Simulation summary

AlN, B–H defect pair (B_{Al}–H_{i}), charge state -1, Cs symmetry
functional: RPBE at r²SCAN's lattice
B–H bond length at the defect: 1.228 Å